First-principles data

PET-OMat-S (machine-learned potential) predicts that trigonal MnFePtCo9 [P3m1] has a bulk modulus of 148 GPa.
SevenNet-l3i5 (machine-learned potential) gives monoclinic zinc metastannate (ZnSnO3) [Cm] a bulk modulus of 92 GPa.
MACE-MPA-0 (machine-learned potential) gives orthorhombic CdSc2S4 [Ama2] a bulk modulus of 59 GPa.
PET-OMat-S (machine-learned potential) gives orthorhombic ScZrCo2In [Cmmm] a bulk modulus of 112 GPa.
DFT-LDA predicts that trigonal Cd2AsBr [P3m1] (remark: doubtful: the cell is unstable against strain in DFT) has a bulk modulus of 36 GPa.
PET-OMAD-S (machine-learned potential) predicts that β-germanium nitride [P6_3/m] has a bulk modulus of 184 GPa. Experimentally, it has a bulk modulus of 218 GPa (β).
PET-MAD-S 1.6 (machine-learned potential) predicts that cubic thallium chloride (TlCl) [Fm-3m] has a bulk modulus of 21 GPa. As measured, TlCl (Pm-3m) has a bulk modulus of 23.6 GPa.
DFT-LDA predicts that silver (Ag) has a bulk modulus of 135 GPa. Measurements on it find a bulk modulus of 103.6 GPa.
MACE-MPA-0+D3(BJ) (machine-learned potential) predicts that tetragonal SnSiO4 [I4_1md] has a bulk modulus of 219 GPa.
DFT-LDA gives Ga2Se2Te [R-3m] a bulk modulus of 50 GPa.
GGA-PBE gives cubic MnCoAlSi [F-43m] a bulk modulus of 207 GPa.
MACE-MPA-0 (machine-learned potential) gives orthorhombic TiTaSi [Pnma] a bulk modulus of 176 GPa.
DFT-LDA gives tetragonal LuSiGeNbO8 [I-4m2] a bulk modulus of 224 GPa.
PBE+rVV10L predicts that hexagonal cadmium sulfide has a bulk modulus of 57 GPa. When it is measured, the bulk modulus is 62 GPa.
PET-MAD-S 1.6 (machine-learned potential) predicts that rhombohedral Mg6As3P [R-3m] has a bulk modulus of 55 GPa.
PET-OMat-S (machine-learned potential) predicts that tetragonal CuNi2AgAl4 [P4/mmm] has a bulk modulus of 133 GPa.